Computed values

[RPBE] Si diffusion along the Σ7 (21-30)[0001] symmetric tilt grain boundary in hcp Ru (remark: the same calculation in r2SCAN missed its lab check): migration barrier of the Si_Ru–V_Ru complex in the [0001] direction = 2.19 eV, migration barrier of the Si_Ru–V_Ru complex in the [45̄10] direction = 3.00 eV, Em of the Si interstitial/interstitialcy along [0001] = 0.93 eV